Formula; Space group; System; Functional; Remark; Result
P21/c ZrO2 with 6.25% of the cations replaced by Sr, charge-balanced by O vacancies at 3.12% site concentration; -; fully relaxed Zr30Sr2O62 supercell, one special quasi-random structure; HSE06; not checked against measurements; mean optical permittivity 4.39
amorphous Al2O3 with 7.2 OH/nm²; -; reaction SnCl4 → SnCl3* + Cl*, 1.11 nm² supercell, gas pressure 10 Pa; transition-state theory on rev-vdW-DF2//r2SCAN+rVV10; "this method missed its lab check on sticking probabilities; one patch of a glass that a learned potential made; other bonds change too; the product can fall back, so it assumes a further step that takes 1 s; the slab has a lower form; with estimated vibrations"; "log10 of the net rate per site in s⁻¹, ignoring competing reactions (150 °C) -5.8; log10 of the net rate per site in s⁻¹, ignoring competing reactions (250 °C) -7.4; log10 of the net rate per site in s⁻¹, ignoring competing reactions (350 °C) -8.7; log10 of the net rate per site in s⁻¹, ignoring competing reactions (450 °C) -9.6"
beta-Si3N4; P63/m; Ge on Si's site next to a vacancy of Si, charge -1, spin 1/2, about C1 symmetry, nucleus: Ge with 4 N at 1.80 to 1.87 Å, part of the defect, 3.73 Å from the atom with the most spin; HSE06; the isotropic part lacks core polarization; "isotropic ⁷³Ge hyperfine coupling a -0.03 MHz; axial ⁷³Ge hyperfine coupling b (A∥ = a + 2b) -0.05 MHz"
am-InGaZnO4; -; "O atom (bonded to 3 In and 1 Ga; 2.55 Å from the defect) at interstitial H (charge +1; as a hydroxyl; nearest metals In at 2.4 Å, Zn at 2.5 Å, Zn at 2.6 Å, In at 2.6 Å and Ga at 2.7 Å)"; r2SCAN; "not checked against measurements; a learned potential made the glass; without the cell's charged background, about 0.2 eV higher per unit of positive charge; with the core hole its sign may differ"; "initial-state O 1s binding-energy shift (relative to its element's mean in the defect-free film) -0.36 eV; initial-state O 1s binding-energy shift (relative to the same atom without the defect) 0.05 eV"
gas-phase dissociative electron attachment e⁻ + SbEt3 → SbEt2⁻ + C2H5; -; -; ωB97M-V//ωB97X-D3(BJ); not checked against measurements; thermochemical threshold energy at 0 K 1.39 eV
the reaction SiH2F2* → SiHF2* + H* on Si-terminated hexagonal MoSi2(10-11); -; -; harmonic transition-state theory on r2SCAN+rVV10//rev-vdW-DF2; "the same calculation in rev-vdW-DF2 missed its lab check on barriers; the saddle is mainly another motion than the bond's breaking"; "log10 of the forward rate constant in s⁻¹ (200 °C) 8.8; log10 of the forward rate constant in s⁻¹ (300 °C) 9.3; log10 of the forward rate constant in s⁻¹ (400 °C) 9.7; log10 of the reaction probability per collision from the gas (300 °C) -3.7"
bare Mo(110); -; "surface Mo atom (bonded to 10 Mo, and to C, O and Co of the adsorbate; 0.1 Å above the adsorbate-free surface's top heavy atom) beside the adsorbed product of the step Co(C5H5)(CO)* → Co(C5H5)* + CO* (earlier: CoCp(CO)2 dissociates at its bond to CO), coverage 0.89 per nm²"; PBEsol ΔSCF on r2SCAN+rVV10 geometries; "its lab check passed, but had no case like this; the product may have lower forms"; "core-level Mo 3d5/2 binding energy (from the Fermi level, calibrated to one measured line) 227.88 eV; core-level Mo 3d5/2 binding-energy shift (relative to the substrate's own line) -0.02 eV"
amorphous Al2O3 on amorphous In3GaZn2O8; -; "O atom (bonded to 1 Al at 1.74 Å, 1 Zn at 2.04 Å and 1 In at 2.12 Å; 2.7 Å from the defect's centre; 0.7 Å into the amorphous In3GaZn2O8 from the interface) at an O vacancy (charge +2; 2.8 Å into the amorphous In3GaZn2O8 from the interface) in a stack"; HSE06; "one small model of the interface; includes a wider rearrangement of the stack; atoms move off their sites"; intrinsic-atomic-orbital (IAO) charge of O (ground state) -1.00 e
Ir adatom on a free-standing 1H-WSe2 monolayer with two neighbouring V_Se2 column vacancies, top and bottom Se missing in each; -; adsorption site, 77-atom periodic sheet; r2SCAN+rVV10; -; "highest filled level relative to the vacuum (on the atom's side) -5.07 eV; lowest empty level relative to the vacuum (on the atom's side) -4.49 eV"
Yb-doped rocksalt AlN with 25% of the cation sites substituted; -; fully relaxed Al36Yb12N48 supercell, one special quasi-random structure; r2SCAN+rVV10; -; "effective coordination number of Al 5.5; mean bond length of Al 2.061 Å; effective coordination number of Yb 5.8; mean bond length of Yb 2.252 Å; effective coordination number of N 5.3; mean bond length of N 2.095 Å"
initially bare GaAs(110), after adsorbing 13.3 Cl per nm²; -; removal of one surface atom as GaCl3(g), 1.35 nm² cell; RPBE//r2SCAN+rVV10; "not checked against measurements; a rebuilt layer, which a real surface needn't reach; an upper bound"; removal energy (at the easiest site found, with any ligands taken from the surface) -0.13 eV
clean (110)-oriented RuAl surface; -; "C atom (bonded to H and 2 C; one of 4 alike) of intact adsorbed MgCp2, 1.00 nm⁻² coverage"; RPBE ΔSCF on r2SCAN+rVV10 geometries; "its lab check passed, but had no case like this; partly dissociated, with a bond stretched by over 18%; at best metastable, as a reacted form is lower"; core-level C 1s binding energy (from the Fermi level, calibrated to one measured line) 283.88 eV
adsorbate-free Ru(0001); -; "C atom (bonded to H, 2 C and Ru; one of 6 alike) of intact adsorbed RuCp2, 0.99 nm⁻² coverage"; RPBE ΔSCF on r2SCAN+rVV10 geometries; "not checked against measurements; partly dissociated, with a bond stretched by over 18%; at best metastable, as a reacted form is lower"; core-level C 1s binding-energy shift (relative to C bonded to H, 2 C and Ru in gaseous RuCp2, after adding the adsorbate-free surface's work function) -0.52 eV
C; Fd-3m; Ni on C's site, charge -1, 3 unpaired electrons, no free-carrier scattering, 1e20 defects/cm³, 300 K, relaxation-time approximation; r2SCAN + T-matrix and Boltzmann transport; "this method missed its lab check on dopants that give free carriers; leaves out scattering by the defect's spin or reorientation"; "phonon frequency (below which 50% of the heat is carried) 6.3 THz; phonon mean free path (below which 50% of the heat is carried) 290 nm"
amorphous 3:1:2 indium-gallium-zinc oxide; -; "H atom (neighbours Zn at 1.74 Å (which has 4 O), In at 1.87 Å (5 O), In at 2.37 Å (5 O); nearest O at 2.60 and 2.63 Å) at an O vacancy holding one H (charge 0; as H on metal; the missing O was bonded to 2 In, 1 Ga and 1 Zn; nearest metals Zn at 1.9 Å, Ga at 2.0 Å, In at 2.1 Å, In at 2.2 Å and Ga at 3.7 Å)"; HSE06 on r2SCAN geometries; "not checked against measurements; a learned potential made the glass; it may ionize in a larger cell; this form is never the stable one in HSE06"; "isotropic ¹H hyperfine coupling 56.9 MHz; principal ¹H hyperfine value (smallest in size) 50.3 MHz; principal ¹H hyperfine value (middle in size) 52.0 MHz; principal ¹H hyperfine value (largest in size) 68.4 MHz"
La2O3(0001) (hexagonal phase, clean surface); -; "C atom (in C2H6N; bonded to 3 H and N) of the adsorbed product of the step SiMe3(NMe2) → SiMe3* + NMe2*, 0.83 nm⁻² coverage"; r2SCAN ΔSCF on r2SCAN+rVV10 geometries; "its lab check passed, but had no case like this; the product may have lower forms; a little less sure, as it converged slowly"; core-level C 1s binding energy (from the vacuum level of the adsorbate-free surface, calibrated to one measured line) 289.71 eV